DFT results

wurtzite aluminum nitride, Mnᵢ defect, q = +1 by PBEsol → manganese–aluminum separation for the 4th to 6th closest neighbouring aluminum atoms 2.49 Å, k_stretch(Mn–Al) for the 4th–6th nearest Al 2.8 eV/Å²